Relaxed structures from a DFT study of InMe3 adsorbed on GaN(10-10), with one OH on each top Ga and one H on each top N

They can include metastable forms and reference structures, such as a clean host or a free molecule. Learned potentials proposed many of the starting structures, and made any amorphous part.

A slab (C3Ga48H33InN48O12), relaxed in r2SCAN+rVV10 with the first 66 atoms held:
145
Lattice="10.8451 0 0 -4.9375 9.0948 0 0 0 35" pbc="T T F"
H 3.904 1.335 5
H 6.695 2.85 5.001
H -1.358 4.366 5.001
H 1.434 5.881 5.001
H 4.227 7.397 5
H -3.826 8.913 5
O 1.875 0.175 5.474
O 4.667 1.692 5.474
O 7.458 3.207 5.474
O -0.595 4.723 5.474
O 2.197 6.238 5.474
O 4.99 7.754 5.474
H 8.355 1.286 6.27
H 0.302 2.801 6.27
H 3.094 4.317 6.27
H 5.886 5.833 6.27
H -2.167 7.349 6.27
H 0.626 8.865 6.27
Ga 1.416 0.73 7.147
Ga 4.208 2.245 7.147
Ga 7 3.761 7.147
Ga -1.053 5.277 7.147
Ga 1.739 6.793 7.147
Ga 4.531 8.308 7.147
N 8.535 0.926 7.213
N 0.482 2.442 7.213
N 3.275 3.957 7.213
N 6.067 5.473 7.213
N -1.986 6.989 7.213
N 0.806 8.505 7.213
Ga 6.812 0.773 8.089
N 3.098 0.956 8.089
Ga -1.241 2.288 8.089
N 5.89 2.471 8.09
Ga 1.551 3.804 8.089
N -2.163 3.987 8.09
Ga 4.343 5.32 8.089
N 0.629 5.503 8.089
Ga -3.71 6.836 8.089
N 3.421 7.019 8.089
Ga -0.918 8.352 8.089
N -4.632 8.535 8.089
Ga 0.002 0.001 9.917
N 7.124 0.199 9.915
Ga 2.794 1.516 9.917
N -0.929 1.715 9.915
Ga 5.586 3.032 9.918
N 1.863 3.231 9.915
Ga -2.467 4.548 9.918
N 4.656 4.747 9.915
Ga 0.325 6.064 9.917
N -3.397 6.262 9.915
Ga 3.117 7.58 9.917
N -0.605 7.778 9.915
Ga 5.424 0.001 10.837
N 1.702 0.199 10.839
Ga 8.216 1.518 10.838
N 4.494 1.715 10.839
Ga 0.163 3.033 10.837
N 7.285 3.231 10.84
Ga 2.955 4.549 10.837
N -0.767 4.746 10.839
Ga 5.747 6.064 10.838
N 2.025 6.262 10.839
Ga -2.306 7.58 10.837
N 4.817 7.778 10.839
Ga 1.395 0.757 12.672
N 8.525 0.958 12.668
Ga 4.19 2.276 12.67
N 0.462 2.469 12.667
Ga 6.983 3.792 12.674
N 3.259 3.986 12.66
Ga -1.073 5.305 12.672
N 6.057 5.508 12.674
Ga 1.721 6.824 12.668
N -2.008 7.016 12.672
Ga 4.516 8.339 12.672
N 0.794 8.536 12.662
Ga 6.823 0.761 13.582
N 3.098 0.955 13.589
Ga -1.234 2.276 13.598
N 5.891 2.471 13.591
Ga 1.558 3.788 13.579
N -2.165 3.992 13.605
Ga 4.348 5.306 13.577
N 0.63 5.502 13.586
Ga -3.701 6.82 13.61
N 3.422 7.021 13.589
Ga -0.908 8.34 13.574
N -4.63 8.533 13.605
Ga -0.007 0.019 15.431
N 7.132 0.2 15.405
Ga 2.785 1.533 15.414
N -0.931 1.714 15.429
Ga 5.579 3.051 15.416
N 1.863 3.225 15.397
Ga -2.472 4.558 15.437
N 4.651 4.741 15.391
Ga 0.323 6.078 15.409
Ga 3.11 7.595 15.414
N -0.597 7.779 15.392
N -3.397 6.261 15.467
N 1.722 0.169 16.302
N 4.513 1.685 16.286
N 7.299 3.201 16.303
Ga 2.969 4.508 16.345
N -0.739 4.717 16.293
N 2.047 6.228 16.283
Ga -2.272 7.568 16.35
N 4.829 7.754 16.3
Ga 0.509 9.074 16.327
Ga 8.225 1.487 16.37
Ga 0.189 2.999 16.362
Ga 5.726 6.03 16.363
H 1.523 0.533 17.241
H 4.306 2.029 17.23
H -0.912 5.058 17.243
H 1.848 6.566 17.23
H 4.616 8.101 17.243
H 7.102 3.534 17.254
O 8.362 0.737 18.021
O 0.465 2.31 18.017
O 3.16 3.801 18.009
O 5.749 5.224 17.991
O -1.725 7.045 18.033
O 0.693 8.349 17.993
H -0.88 7.501 18.245
H 3.919 4.226 18.436
H 1.191 2.766 18.468
H 1.37 8.79 18.523
H 8.929 1.237 18.621
H 6.081 5.764 18.721
H -1.844 3.904 18.902
H 6.345 7.989 19.066
H 7.355 3.773 19.56
C 8.356 4.165 19.748
C 6.48 7.495 20.036
In -2.487 6.333 20.086
H 5.559 6.957 20.276
H 8.769 3.652 20.619
H 0.128 6.805 20.808
H -4.262 8.293 20.774
H -0.795 8.306 20.99
C -0.818 7.227 21.152
H -0.893 7.048 22.226

A slab (C3Ga48H33InN48O12), relaxed in r2SCAN+rVV10 with the first 66 atoms held:
145
Lattice="10.8451 0 0 -4.9375 9.0948 0 0 0 35" pbc="T T F"
H 3.904 1.335 5
H 6.695 2.85 5.001
H -1.358 4.366 5.001
H 1.434 5.881 5.001
H 4.227 7.397 5
H -3.826 8.913 5
O 1.875 0.175 5.474
O 4.667 1.692 5.474
O 7.458 3.207 5.474
O -0.595 4.723 5.474
O 2.197 6.238 5.474
O 4.99 7.754 5.474
H 8.355 1.286 6.27
H 0.302 2.801 6.27
H 3.094 4.317 6.27
H 5.886 5.833 6.27
H -2.167 7.349 6.27
H 0.626 8.865 6.27
Ga 1.416 0.73 7.147
Ga 4.208 2.245 7.147
Ga 7 3.761 7.147
Ga -1.053 5.277 7.147
Ga 1.739 6.793 7.147
Ga 4.531 8.308 7.147
N 8.535 0.926 7.213
N 0.482 2.442 7.213
N 3.275 3.957 7.213
N 6.067 5.473 7.213
N -1.986 6.989 7.213
N 0.806 8.505 7.213
Ga 6.812 0.773 8.089
N 3.098 0.956 8.089
Ga -1.241 2.288 8.089
N 5.89 2.471 8.09
Ga 1.551 3.804 8.089
N -2.163 3.987 8.09
Ga 4.343 5.32 8.089
N 0.629 5.503 8.089
Ga -3.71 6.836 8.089
N 3.421 7.019 8.089
Ga -0.918 8.352 8.089
N -4.632 8.535 8.089
Ga 0.002 0.001 9.917
N 7.124 0.199 9.915
Ga 2.794 1.516 9.917
N -0.929 1.715 9.915
Ga 5.586 3.032 9.918
N 1.863 3.231 9.915
Ga -2.467 4.548 9.918
N 4.656 4.747 9.915
Ga 0.325 6.064 9.917
N -3.397 6.262 9.915
Ga 3.117 7.58 9.917
N -0.605 7.778 9.915
Ga 5.424 0.001 10.837
N 1.702 0.199 10.839
Ga 8.216 1.518 10.838
N 4.494 1.715 10.839
Ga 0.163 3.033 10.837
N 7.285 3.231 10.84
Ga 2.955 4.549 10.837
N -0.767 4.746 10.839
Ga 5.747 6.064 10.838
N 2.025 6.262 10.839
Ga -2.306 7.58 10.837
N 4.817 7.778 10.839
Ga 1.395 0.758 12.672
N 8.526 0.96 12.674
Ga 4.19 2.276 12.668
N 0.461 2.469 12.673
Ga 6.985 3.792 12.674
N 3.262 3.989 12.662
Ga -1.074 5.305 12.672
N 6.056 5.506 12.668
Ga 1.721 6.823 12.67
N -2.007 7.016 12.667
Ga 4.514 8.339 12.673
N 0.79 8.533 12.66
Ga 6.816 0.758 13.576
N 3.099 0.955 13.586
Ga -1.232 2.273 13.61
N 5.89 2.473 13.589
Ga 1.56 3.793 13.574
N -2.162 3.986 13.605
Ga 4.354 5.308 13.581
N 0.629 5.503 13.589
Ga -3.703 6.823 13.598
N 3.423 7.019 13.591
Ga -0.911 8.336 13.579
N -4.634 8.539 13.605
Ga -0.003 0.011 15.437
N 7.119 0.194 15.39
Ga 2.792 1.531 15.409
Ga 5.579 3.047 15.414
N 1.872 3.232 15.392
Ga -2.476 4.566 15.431
N 4.663 4.747 15.405
Ga 0.317 6.08 15.414
N -3.4 6.261 15.428
Ga 3.11 7.599 15.416
N -0.607 7.773 15.398
N -0.928 1.714 15.468
N 1.729 0.17 16.293
N 4.515 1.68 16.283
N 7.298 3.207 16.3
Ga 2.978 4.527 16.326
N -0.747 4.716 16.302
N 2.044 6.232 16.286
N 4.83 7.748 16.303
Ga 0.501 9.056 16.345
Ga 8.194 1.482 16.362
Ga 0.198 3.022 16.351
Ga 5.757 6.034 16.369
Ga -2.281 7.547 16.362
H 1.558 0.511 17.243
H 4.317 2.019 17.23
H 7.084 3.553 17.242
H -0.946 5.08 17.242
H 1.837 6.576 17.23
H 4.632 8.081 17.253
O 8.216 0.674 17.989
O 0.748 2.502 18.034
O 3.165 3.802 17.993
O 5.898 5.286 18.021
O -2.013 6.856 18.018
O 0.691 8.348 18.009
H 1.594 2.957 18.244
H 1.451 8.772 18.436
H 3.839 4.245 18.524
H -1.29 7.311 18.473
H 6.484 5.776 18.611
H 8.548 1.213 18.719
H -4.382 8.498 18.898
H 8.808 3.46 18.988
H 4.856 8.355 19.639
C 5.861 8.758 19.775
C 8.928 3.003 19.977
In -0.044 1.835 20.089
H 8.001 2.479 20.224
H 6.323 8.254 20.627
H -1.818 3.827 20.686
H 2.556 2.314 20.861
H 1.633 3.821 20.987
C 1.603 2.746 21.173
H 1.501 2.591 22.248

A slab (C3Ga48H33InN48O12), relaxed in r2SCAN+rVV10 with the first 66 atoms held:
145
Lattice="10.8451 0 0 -4.9375 9.0948 0 0 0 35" pbc="T T F"
H 3.904 1.335 5
H 6.695 2.85 5.001
H -1.358 4.366 5.001
H 1.434 5.881 5.001
H 4.227 7.397 5
H -3.826 8.913 5
O 1.875 0.175 5.474
O 4.667 1.692 5.474
O 7.458 3.207 5.474
O -0.595 4.723 5.474
O 2.197 6.238 5.474
O 4.99 7.754 5.474
H 8.355 1.286 6.27
H 0.302 2.801 6.27
H 3.094 4.317 6.27
H 5.886 5.833 6.27
H -2.167 7.349 6.27
H 0.626 8.865 6.27
Ga 1.416 0.73 7.147
Ga 4.208 2.245 7.147
Ga 7 3.761 7.147
Ga -1.053 5.277 7.147
Ga 1.739 6.793 7.147
Ga 4.531 8.308 7.147
N 8.535 0.926 7.213
N 0.482 2.442 7.213
N 3.275 3.957 7.213
N 6.067 5.473 7.213
N -1.986 6.989 7.213
N 0.806 8.505 7.213
Ga 6.812 0.773 8.089
N 3.098 0.956 8.089
Ga -1.241 2.288 8.089
N 5.89 2.471 8.09
Ga 1.551 3.804 8.089
N -2.163 3.987 8.09
Ga 4.343 5.32 8.089
N 0.629 5.503 8.089
Ga -3.71 6.836 8.089
N 3.421 7.019 8.089
Ga -0.918 8.352 8.089
N -4.632 8.535 8.089
Ga 0.002 0.001 9.917
N 7.124 0.199 9.915
Ga 2.794 1.516 9.917
N -0.929 1.715 9.915
Ga 5.586 3.032 9.918
N 1.863 3.231 9.915
Ga -2.467 4.548 9.918
N 4.656 4.747 9.915
Ga 0.325 6.064 9.917
N -3.397 6.262 9.915
Ga 3.117 7.58 9.917
N -0.605 7.778 9.915
Ga 5.424 0.001 10.837
N 1.702 0.199 10.839
Ga 8.216 1.518 10.838
N 4.494 1.715 10.839
Ga 0.163 3.033 10.837
N 7.285 3.231 10.84
Ga 2.955 4.549 10.837
N -0.767 4.746 10.839
Ga 5.747 6.064 10.838
N 2.025 6.262 10.839
Ga -2.306 7.58 10.837
N 4.817 7.778 10.839
Ga 1.395 0.757 12.672
N 8.525 0.958 12.668
Ga 4.19 2.276 12.67
N 0.462 2.469 12.667
Ga 6.983 3.792 12.674
N 3.259 3.986 12.66
Ga -1.074 5.305 12.672
N 6.057 5.508 12.674
Ga 1.721 6.823 12.668
N -2.008 7.016 12.673
Ga 4.516 8.339 12.672
N 0.794 8.536 12.662
Ga 6.823 0.76 13.581
N 3.097 0.955 13.589
Ga -1.234 2.276 13.598
N 5.891 2.471 13.592
Ga 1.558 3.788 13.58
N -2.165 3.992 13.605
Ga 4.348 5.305 13.577
N 0.63 5.502 13.586
Ga -3.701 6.82 13.61
N 3.421 7.02 13.589
Ga -0.908 8.34 13.574
N -4.63 8.533 13.605
Ga -0.007 0.019 15.431
N 7.132 0.199 15.405
Ga 2.785 1.533 15.414
N -0.931 1.714 15.428
Ga 5.579 3.051 15.417
N 1.862 3.225 15.398
Ga -2.472 4.558 15.438
N 4.65 4.741 15.391
Ga 0.323 6.078 15.409
Ga 3.11 7.594 15.414
N -0.597 7.779 15.393
N -3.397 6.261 15.468
N 1.722 0.169 16.302
N 4.513 1.684 16.286
N 7.299 3.201 16.304
Ga 2.969 4.508 16.346
N -0.739 4.717 16.293
N 2.047 6.227 16.283
N 4.829 7.754 16.3
Ga 0.509 9.074 16.327
Ga 8.226 1.486 16.369
Ga 0.188 2.999 16.362
Ga 5.725 6.03 16.363
Ga -2.271 7.569 16.351
H 1.523 0.533 17.241
H 4.306 2.028 17.23
H -0.911 5.058 17.243
H 1.849 6.566 17.23
H 4.616 8.101 17.242
H 7.102 3.534 17.254
O 8.365 0.738 18.021
O 0.459 2.309 18.018
O 3.16 3.8 18.009
O 5.747 5.222 17.99
O -1.722 7.048 18.035
O 0.695 8.349 17.993
H -0.876 7.504 18.245
H 3.919 4.225 18.436
H 1.183 2.764 18.471
H 1.37 8.792 18.525
H 8.946 1.23 18.614
H 6.079 5.762 18.72
H -1.875 3.933 18.911
H 6.34 7.998 19.009
H 7.338 3.798 19.6
C 8.34 4.195 19.768
C 6.465 7.532 19.993
In -2.506 6.366 20.089
H 5.539 7.006 20.239
H 8.771 3.689 20.635
H -4.279 8.351 20.709
H 0.095 6.849 20.858
H -0.83 8.354 20.99
C -0.858 7.278 21.172
H -0.958 7.12 22.247

A slab (C3Ga48H33InN48O12), relaxed in r2SCAN+rVV10 with the first 66 atoms held:
145
Lattice="10.8451 0 0 -4.9375 9.0948 0 0 0 35" pbc="T T F"
H 3.904 1.335 5
H 6.695 2.85 5.001
H -1.358 4.366 5.001
H 1.434 5.881 5.001
H 4.227 7.397 5
H -3.826 8.913 5
O 1.875 0.175 5.474
O 4.667 1.692 5.474
O 7.458 3.207 5.474
O -0.595 4.723 5.474
O 2.197 6.238 5.474
O 4.99 7.754 5.474
H 8.355 1.286 6.27
H 0.302 2.801 6.27
H 3.094 4.317 6.27
H 5.886 5.833 6.27
H -2.167 7.349 6.27
H 0.626 8.865 6.27
Ga 1.416 0.73 7.147
Ga 4.208 2.245 7.147
Ga 7 3.761 7.147
Ga -1.053 5.277 7.147
Ga 1.739 6.793 7.147
Ga 4.531 8.308 7.147
N 8.535 0.926 7.213
N 0.482 2.442 7.213
N 3.275 3.957 7.213
N 6.067 5.473 7.213
N -1.986 6.989 7.213
N 0.806 8.505 7.213
Ga 6.812 0.773 8.089
N 3.098 0.956 8.089
Ga -1.241 2.288 8.089
N 5.89 2.471 8.09
Ga 1.551 3.804 8.089
N -2.163 3.987 8.09
Ga 4.343 5.32 8.089
N 0.629 5.503 8.089
Ga -3.71 6.836 8.089
N 3.421 7.019 8.089
Ga -0.918 8.352 8.089
N -4.632 8.535 8.089
Ga 0.002 0.001 9.917
N 7.124 0.199 9.915
Ga 2.794 1.516 9.917
N -0.929 1.715 9.915
Ga 5.586 3.032 9.918
N 1.863 3.231 9.915
Ga -2.467 4.548 9.918
N 4.656 4.747 9.915
Ga 0.325 6.064 9.917
N -3.397 6.262 9.915
Ga 3.117 7.58 9.917
N -0.605 7.778 9.915
Ga 5.424 0.001 10.837
N 1.702 0.199 10.839
Ga 8.216 1.518 10.838
N 4.494 1.715 10.839
Ga 0.163 3.033 10.837
N 7.285 3.231 10.84
Ga 2.955 4.549 10.837
N -0.767 4.746 10.839
Ga 5.747 6.064 10.838
N 2.025 6.262 10.839
Ga -2.306 7.58 10.837
N 4.817 7.778 10.839
Ga 1.396 0.758 12.672
N 8.526 0.96 12.674
Ga 4.19 2.276 12.669
N 0.461 2.468 12.673
Ga 6.985 3.791 12.674
N 3.262 3.988 12.663
Ga -1.074 5.304 12.673
N 6.056 5.505 12.669
Ga 1.721 6.822 12.67
N -2.007 7.016 12.668
Ga 4.514 8.339 12.673
N 0.791 8.533 12.66
Ga 6.817 0.758 13.577
N 3.099 0.955 13.586
Ga -1.232 2.272 13.61
N 5.891 2.472 13.59
Ga 1.56 3.791 13.575
N -2.162 3.985 13.606
Ga 4.354 5.307 13.582
N 0.629 5.502 13.589
Ga -3.703 6.822 13.599
N 3.423 7.018 13.591
Ga -0.91 8.335 13.579
N -4.633 8.538 13.604
Ga -0.002 0.009 15.436
N 7.12 0.194 15.392
Ga 2.792 1.529 15.409
Ga 5.579 3.046 15.415
N 1.871 3.23 15.394
Ga -2.475 4.566 15.432
N 4.662 4.745 15.405
Ga 0.317 6.079 15.415
N 7.445 6.26 15.431
Ga 3.11 7.598 15.416
N -0.604 7.772 15.396
N -0.928 1.712 15.467
N 1.73 0.167 16.292
N 4.516 1.679 16.284
N 7.299 3.207 16.303
Ga 2.977 4.525 16.328
N -0.746 4.714 16.304
N 2.045 6.231 16.286
N 4.831 7.748 16.301
Ga 0.501 9.055 16.345
Ga 8.196 1.482 16.364
Ga 0.197 3.018 16.354
Ga 5.755 6.033 16.37
Ga -2.278 7.545 16.362
H 1.556 0.506 17.242
H 4.317 2.017 17.231
H 7.085 3.555 17.244
H -0.946 5.082 17.242
H 1.838 6.574 17.231
H 4.635 8.082 17.251
O 8.223 0.681 17.995
O 0.735 2.488 18.039
O 3.156 3.799 17.994
O 5.884 5.279 18.02
O -1.984 6.859 18.015
O 0.697 8.35 18.009
H 1.578 2.945 18.254
H 1.455 8.777 18.436
H 3.837 4.237 18.523
H -1.256 7.319 18.458
H 6.417 5.798 18.636
H 8.56 1.214 18.727
H -4.256 8.344 18.855
H 8.824 3.35 19.219
H 4.918 8.242 19.465
C 5.924 8.606 19.684
In 0.043 1.67 20.085
C 9.006 2.818 20.16
H 8.104 2.259 20.42
H 6.3 8.071 20.559
H 2.69 2.097 20.721
H -1.708 3.587 20.925
H 1.784 3.59 21.019
C 1.76 2.504 21.124
H 1.726 2.267 22.189

A slab (C3Ga48H33InN48O12), relaxed in r2SCAN+rVV10 with the first 66 atoms held:
145
Lattice="10.8451 0 0 -4.9375 9.0948 0 0 0 35" pbc="T T F"
H 3.904 1.335 5
H 6.695 2.85 5.001
H -1.358 4.366 5.001
H 1.434 5.881 5.001
H 4.227 7.397 5
H -3.826 8.913 5
O 1.875 0.175 5.474
O 4.667 1.692 5.474
O 7.458 3.207 5.474
O -0.595 4.723 5.474
O 2.197 6.238 5.474
O 4.99 7.754 5.474
H 8.355 1.286 6.27
H 0.302 2.801 6.27
H 3.094 4.317 6.27
H 5.886 5.833 6.27
H -2.167 7.349 6.27
H 0.626 8.865 6.27
Ga 1.416 0.73 7.147
Ga 4.208 2.245 7.147
Ga 7 3.761 7.147
Ga -1.053 5.277 7.147
Ga 1.739 6.793 7.147
Ga 4.531 8.308 7.147
N 8.535 0.926 7.213
N 0.482 2.442 7.213
N 3.275 3.957 7.213
N 6.067 5.473 7.213
N -1.986 6.989 7.213
N 0.806 8.505 7.213
Ga 6.812 0.773 8.089
N 3.098 0.956 8.089
Ga -1.241 2.288 8.089
N 5.89 2.471 8.09
Ga 1.551 3.804 8.089
N -2.163 3.987 8.09
Ga 4.343 5.32 8.089
N 0.629 5.503 8.089
Ga -3.71 6.836 8.089
N 3.421 7.019 8.089
Ga -0.918 8.352 8.089
N -4.632 8.535 8.089
Ga 0.002 0.001 9.917
N 7.124 0.199 9.915
Ga 2.794 1.516 9.917
N -0.929 1.715 9.915
Ga 5.586 3.032 9.918
N 1.863 3.231 9.915
Ga -2.467 4.548 9.918
N 4.656 4.747 9.915
Ga 0.325 6.064 9.917
N -3.397 6.262 9.915
Ga 3.117 7.58 9.917
N -0.605 7.778 9.915
Ga 5.424 0.001 10.837
N 1.702 0.199 10.839
Ga 8.216 1.518 10.838
N 4.494 1.715 10.839
Ga 0.163 3.033 10.837
N 7.285 3.231 10.84
Ga 2.955 4.549 10.837
N -0.767 4.746 10.839
Ga 5.747 6.064 10.838
N 2.025 6.262 10.839
Ga -2.306 7.58 10.837
N 4.817 7.778 10.839
Ga 1.399 0.761 12.666
N 8.512 0.952 12.674
Ga 4.193 2.273 12.672
N 0.466 2.472 12.663
Ga 6.98 3.789 12.671
N 3.262 3.987 12.665
Ga -1.07 5.31 12.672
N 6.048 5.501 12.668
Ga 1.718 6.825 12.67
N -1.996 7.023 12.668
Ga 4.512 8.339 12.67
N 0.794 8.54 12.679
Ga 6.82 0.753 13.62
N 3.099 0.953 13.586
Ga 9.609 2.273 13.577
N 5.895 2.469 13.596
Ga 1.556 3.797 13.574
N -2.163 3.986 13.589
Ga 4.347 5.307 13.589
N 0.626 5.511 13.602
Ga -3.701 6.824 13.575
N 3.418 7.021 13.585
Ga -0.904 8.339 13.602
N -4.628 8.538 13.585
Ga -0.003 0.022 15.408
Ga 2.789 1.532 15.404
N -0.93 1.717 15.404
Ga 5.579 3.043 15.418
N 1.862 3.225 15.388
Ga -2.475 4.559 15.411
N 4.652 4.735 15.42
Ga 0.318 6.095 15.434
N -3.393 6.253 15.394
Ga 3.11 7.588 15.413
N -0.604 7.79 15.44
N 7.121 0.196 15.474
N 4.847 7.748 16.237
N 1.722 0.174 16.292
N 4.496 1.708 16.278
Ga 0.183 3.018 16.314
N 7.305 3.197 16.305
Ga 2.955 4.514 16.341
N -0.754 4.721 16.286
Ga 5.763 6.034 16.326
N 2.045 6.231 16.281
Ga -2.305 7.548 16.341
Ga 8.245 1.488 16.368
Ga 0.486 9.069 16.468
H 1.513 0.524 17.233
H 4.29 2.065 17.217
H 7.105 3.55 17.246
H -0.951 5.042 17.239
H 4.616 7.959 17.213
H 2.041 6.519 17.267
O 0.378 2.35 18.004
O 3.004 3.787 18.017
O 6.003 5.46 18.041
O -2.186 6.762 17.995
O 8.772 1.076 18.112
H 9.618 1.557 18.259
H 1.123 2.787 18.444
H 6.816 5.865 18.385
C 0.613 8.751 18.397
H 3.322 4.423 18.669
H 4.314 6.435 18.718
O 3.503 6.97 18.742
H -1.843 7.32 18.699
H 0.932 7.751 18.694
H 6.258 0.368 18.826
H -4.301 8.305 18.925
H -0.355 8.963 18.862
C -4.667 8.636 19.899
In 4.008 8.669 19.862
H 0.683 0.527 20.116
H 6.532 7.927 20.649
H 7.071 1.193 20.991
H 1.661 8.598 21.243
C 7.434 0.2 21.256
H 7.848 0.241 22.264

The free adsorbate (C3H9In), relaxed in r2SCAN+rVV10:
13
C3H9In
In -0.008 0.001 0
C 1.759 0.927 0.854
H 2.666 0.388 0.582
H 1.675 0.92 1.943
H 1.849 1.965 0.536
C -1.812 1.168 -0.289
H -1.885 1.462 -1.338
H -1.808 2.073 0.317
H -2.699 0.58 -0.049
C 0.047 -2.093 -0.563
H 0.734 -2.23 -1.4
H 0.418 -2.698 0.265
H -0.935 -2.462 -0.858
